DFT results

HfNb2TiO8 (Cmm2), (010) facet, d_slab = 10.1 Å | HSE (remark: doubtful: the cells may differ in a second way, such as a distortion that only some of them made, so their differences needn't come from the stated change) | theoretical bandgap 0.33 eV
Cr8Ni (C2/m) | GGA-PBEsol | cell volume per atom 11.1 Å3/atom